| crystal | symmetry | theory | volume [Å³/atom] |
|---|---|---|---|
| Hg5MgSe5Te | Pmm2 | GAM | 33.1 |
| ZrNi2Cd3 | P6/mmm | DFT-r2SCAN | 17.8 |